Calculated properties

With DFT-PBE, we obtain for Mg2Zn2HF7 (space group Cm) an average distance d_avg from F to the 3 nearest atoms of 2.051 Å and an average distance d_avg from H to the 3 nearest atoms of 1.955 Å.